First-principles data

crystal	symmetry	method	Eb (lowest exciton, electronic + ionic screening) [eV]	phonon-screened radius of the lowest exciton [Å]	ħω_ph at 90% of cumulative ionic screening [meV]	phonon-screening-induced relative reduction in Eb of the lowest exciton [%]	ratio Eb/ħω_ph for the direct exciton and the highest-frequency polar phonons
tetragonal RbPbIBr2	P4/mbm	r2SCAN+rVV10	0.0321	18.6	19	67	1.71
monoclinic Na2GeSe3	P2_1/c	r2SCAN+rVV10	0.0715	12.6	39	44	1.84